cubic Al₃GaP₄ (P4̄3m), hydrogen incorporated on the phosphorus sublattice, chemically ordered alloy by r2SCAN -> hydrogen Bader net charge at a total defect charge of +2 -0.80 e, hydrogen Bader net charge at a total defect charge of 0 -0.84 e, hydrogen Bader net charge at a total defect charge of -1 -0.87 e, hydrogen Bader net charge at a total defect charge of -2 -0.88 e
luzonite-type AlGa₃As₄, hydrogen incorporated on the arsenic sublattice, chemically ordered alloy by r2SCAN -> hydrogen Bader net charge at a total defect charge of +2 -0.75 e, hydrogen Bader net charge at a total defect charge of 0 -0.64 e, hydrogen Bader net charge at a total defect charge of -2 -0.54 e
MgZn3Se4 (P-43m), H on Se's site, an ordered alloy by r2SCAN -> hydrogen Bader net charge at a total defect charge of +1 -0.61 e, hydrogen Bader net charge at a total defect charge of -1 -0.61 e